First-principles data

crystal & functional & remark & result \\
\hline
tetragonal SrO2 (001) deposited on cubic BP (110) & r2SCAN+rVV10 with HSE06 band edges & - & valence offset (film less substrate) 0.03 eV; conduction offset (film less substrate) 2.78 eV \\
Pm-3m LaAlO3(100) on I4/mmm SrO2(001) & r2SCAN+rVV10 with HSE06 band edges & - & valence offset (film less substrate) -0.61 eV; conduction offset (film less substrate) -0.45 eV \\
zinc-blende BeTe (110) deposited on tetragonal Si3Ge (112) [diamond structure (110)], lattice match 3 & HSE06 & this method missed its lab check & valence offset (film less substrate) -0.46 eV; conduction offset (film less substrate) 1.08 eV \\
orthorhombic CaZrO3 (100) deposited on rhombohedral BiFeO3 (11-20) & r2SCAN+rVV10 with HSE06 band edges & - & valence offset (film less substrate) -1.08 eV; conduction offset (film less substrate) 1.18 eV \\
monoclinic ZnV2O6 (10-1) deposited on hexagonal CaAgAs (10-10) & r2SCAN+rVV10 with HSE06 band edges & - & valence offset (film less substrate) -3.20 eV \\
rhombohedral GeTe (11-20) deposited on orthorhombic YF3 (010) & r2SCAN+rVV10 with HSE06 band edges & - & valence offset (film less substrate) 6.13 eV; conduction offset (film less substrate) -3.48 eV \\
anti-bixbyite Mg3P2 (110) deposited on tetragonal MnF2 (100) & r2SCAN+rVV10 with HSE06 band edges & - & valence offset (film less substrate) 1.90 eV; conduction offset (film less substrate) -0.69 eV \\
chalcopyrite ZnSnSb2 (100) deposited on chalcopyrite CuAlTe2 (001), lattice match 2 & r2SCAN+rVV10 with HSE06 band edges & not checked against measurements & valence offset (film less substrate) 0.41 eV; conduction offset (film less substrate) -1.34 eV \\
F-43m AlAs(111)A on R-3m Bi2Se3(0001) & r2SCAN+rVV10 with HSE06 band edges & - & valence offset (film less substrate) -0.73 eV \\
orthorhombic NaAlF4 (010) deposited on cubic GeTe (110) & r2SCAN+rVV10 with HSE06 band edges & - & valence offset (film less substrate) -5.14 eV; conduction offset (film less substrate) 3.87 eV \\
orthorhombic InPO4 (010) deposited on orthorhombic InGaN2 (110) [wurtzite (10-10)] & r2SCAN+rVV10 with HSE06 band edges & - & valence offset (film less substrate) -0.95 eV; conduction offset (film less substrate) 1.98 eV \\
orthorhombic PbZrO3 (100) deposited on rhombohedral NaInS2 (10-14) & r2SCAN+rVV10 with HSE06 band edges & - & valence offset (film less substrate) -0.14 eV; conduction offset (film less substrate) 0.59 eV \\